Simulation summary

Au was studied in DFT (r2SCAN), where its elastic constant C44 equals 25.55 GPa, its Poisson's ratio (Hill average) equals 0.444, its longitudinal speed of sound in a polycrystal equals 3.091 km/s, its transverse speed of sound in a polycrystal equals 0.980 km/s and its elastic Debye temperature equals 127.9 K. As measured, it has a C44 of 42 GPa (fcc), a Poisson's ratio of 0.44 (fcc), a longitudinal speed of sound of 3.25 km/s, a transverse speed of sound of 1200 m/s (293 K, hard-drawn) and a Debye temperature of 170 K (approximate).
hexagonal HfN2W [P-6m2] was studied in SevenNet-0 (machine-learned potential), where its elastic constant C44 equals 52.29 GPa, its Poisson's ratio (Hill average) equals 0.382, its longitudinal speed of sound in a polycrystal equals 4.946 km/s, its transverse speed of sound in a polycrystal equals 2.161 km/s and its elastic Debye temperature equals 333.6 K.
Within DFT (PBEsol), tetragonal ordered InP0.5As0.5 [P-4m2] is found to have an elastic constant C44 of 38.26 GPa, a Poisson's ratio (Hill average) of 0.291, a Vickers hardness (empirical estimate) of 4.355 GPa, a longitudinal speed of sound in a polycrystal of 4.339 km/s, a transverse speed of sound in a polycrystal of 2.355 km/s and an elastic Debye temperature of 261.4 K.
Within rigid-ion Morse (force field), Mg2SnSiO6 [R3] is found to have an elastic constant C44 of 51.60 GPa, a Poisson's ratio (Hill average) of 0.302, a longitudinal speed of sound in a polycrystal of 7.477 km/s, a transverse speed of sound in a polycrystal of 3.980 km/s and an elastic Debye temperature of 608.1 K.
tetragonal O2SrZn [P4/mmm] was studied in MACE-MPA-0 (machine-learned potential), where its elastic constant C44 equals 57.38 GPa, its Poisson's ratio (Hill average) equals 0.271, its longitudinal speed of sound in a polycrystal equals 5.849 km/s, its transverse speed of sound in a polycrystal equals 3.280 km/s and its elastic Debye temperature equals 448.5 K.
tetragonal ordered Ba0.5Sr0.5HfO3 [P4/mmm] was studied in PET-OMAD-S (machine-learned potential), where its elastic constant C44 equals 81.33 GPa, its Poisson's ratio (Hill average) equals 0.249, its longitudinal speed of sound in a polycrystal equals 6.079 km/s, its transverse speed of sound in a polycrystal equals 3.516 km/s and its elastic Debye temperature equals 481.8 K.
Pd [Fm-3m] was studied in DFT (PBEsol), where its elastic constant C44 equals 78.24 GPa, its Poisson's ratio (Hill average) equals 0.381, its longitudinal speed of sound in a polycrystal equals 4.800 km/s, its transverse speed of sound in a polycrystal equals 2.103 km/s and its elastic Debye temperature equals 289.3 K. In the lab, Pd (Fm-3m) shows a C44 of 71.7 GPa (single crystal), a Poisson's ratio of 0.39 (fcc, 298 K, annealed), a longitudinal speed of sound of 4.68 km/s, a transverse speed of sound of 1932 m/s (polycrystal, 293 K) and a Debye temperature of 274 K (low-temperature value).
tetragonal GeMnPt [P4_2/mmc] was studied in MACE-MPA-0 (machine-learned potential), where its elastic constant C44 equals 29.32 GPa, its Poisson's ratio (Hill average) equals 0.405, its longitudinal speed of sound in a polycrystal equals 3.949 km/s, its transverse speed of sound in a polycrystal equals 1.575 km/s and its elastic Debye temperature equals 202.3 K.